First-principles data

Task: estimate the r²SCAN ΔSCF on HSE06 geometries result for an O atom (bonded to 1 Si at 1.59 Å and 1 Hf at 2.03 Å with an angle of 100°; 4.5 Å from the defect's centre; 0.8 Å into the amorphous SiO2 from the interface) at an O vacancy (charge 0; 0.4 Å into the orthorhombic Hf0.5Zr0.5O2 from the interface) in a stack of layer of (100)-oriented o-Hf0.5Zr0.5O2 with an amorphous SiO2 underlayer (remark: atoms' shifts narrowly missed their lab check; one small model of the interface; the alloy is an ordered stand-in).
Answer: core-level O 1s binding-energy shift (relative to the same atom without the defect) -0.02 eV

Q: What does PBEsol ΔSCF on r²SCAN geometries give for a substitutional Au impurity at the Zr site in baddeleyite (ZrO2) (charge -1, atom: O with 3 Zr at 2.05 to 2.18 Å, 3.0 Å from the defect) (remark: such values missed their lab check)?
A: The core-level O 1s binding-energy shift (relative to the same site in the perfect crystal) is -0.89 eV and the core-level O 1s binding-energy shift (relative to the mean over O's sites in the perfect crystal) is -0.67 eV.

Task: estimate the r²SCAN ΔSCF on HSE06 geometries result for an O atom (bonded to 1 H at 0.97 Å and 2 Al at 1.87 to 1.88 Å; bonded to the added H; 2.7 Å into the amorphous Al2O3 from the interface) at an O vacancy with added 2 H (charge +4; 1.6 Å into the amorphous Al2O3 from the interface) in a stack of a-Al2O3/a-InGaZn4O7 stack (remark: atoms' shifts narrowly missed their lab check; one small model of the interface; includes a wider rearrangement of the stack; atoms move off their sites; the passivant doesn't stay bonded at the defect).
Answer: core-level O 1s binding-energy shift (relative to the mean line inside the amorphous Al2O3 without the defect) 2.47 eV

Q: What does HSE06 ΔSCF give for an O atom (bonded to 3 Al at 1.75 to 1.86 Å; 1.6 Å from the defect's centre; 2.2 Å into the amorphous Al2O3 from the interface) at an O vacancy (charge 0; 1.7 Å into the amorphous Al2O3 from the interface) in a stack of Al2O3 on the cation-terminated In0.5Ga0.5As(001) surface (remark: atoms' shifts narrowly missed their lab check; one small model of the interface; the alloy is an ordered stand-in; includes a wider rearrangement of the stack; its carriers may lie in a trap of the stack's own)?
A: The core-level O 1s binding-energy shift (relative to the mean line inside the amorphous Al2O3 without the defect) is 1.05 eV.

Q: What does RPBE ΔSCF on r²SCAN+rVV10 geometries give for an O atom (bonded to C and Si) of intact adsorbed Si(nPr)(OMe)3 on bare Ru(0001) (coverage 0.63 per nm²) (remark: not checked against measurements)?
A: The core-level O 1s binding-energy shift (relative to O bonded to C and Si in gaseous Si(nPr)(OMe)3, after adding the adsorbate-free surface's work function) is 0.25 eV.

Task: estimate the r²SCAN ΔSCF result for an O atom (of a hydroxyl; neighbours Zn at 2.08 Å (which has 4 O), Zn at 2.21 Å (3 O), Zn at 2.24 Å (5 O); H at 0.969 Å; 0.97 Å from the defect) at interstitial H (charge -1; as a hydroxyl; nearest metals Zn at 2.3 Å, Zn at 2.4 Å, Zn at 2.6 Å, Zn at 2.7 Å and Ga at 3.0 Å) in amorphous ternary oxide containing gallium and zinc in a mole ratio of 1 to 2 (remark: a learned potential made the glass; metals trap two of the electrons, and in HSE06 such forms are almost never as stable as charge +1; includes a lasting rearrangement of the glass; without the cell's charged background, about 0.2 eV higher per unit of positive charge).
Answer: core-level O 1s binding-energy shift (relative to its element's mean in the defect-free film) 0.62 eV

Q: What does LAK ΔSCF on r²SCAN geometries give for an O atom (neighbours In at 2.05 Å (which has 5 O), In at 2.07 Å (6 O), In at 2.12 Å (5 O)) in a-In–Ga–Zn–O with cation ratio In:Ga:Zn = 10:1:1 (defect-free quenched configuration #5) (remark: not checked against measurements; a learned potential made the glass)?
A: The core-level O 1s binding-energy shift (relative to its element's mean in the defect-free film) is 0.20 eV.

Task: estimate the PBEsol ΔSCF on r²SCAN geometries result for Zr on Hf's site next to interstitial Cu in monoclinic HfO2 (P21/c) (charge +3, atom: O with 1 Cu at 1.83 Å, 2 Hf at 2.18 to 2.20 Å and 1 Zr at 2.32 Å, 1.8 Å from the defect) (remark: such values missed their lab check; less sure, as charge may have moved towards the hole).
Answer: core-level O 1s binding-energy shift (relative to the same site in the perfect crystal) 1.33 eV and core-level O 1s binding-energy shift (relative to the mean over O's sites in the perfect crystal) 1.09 eV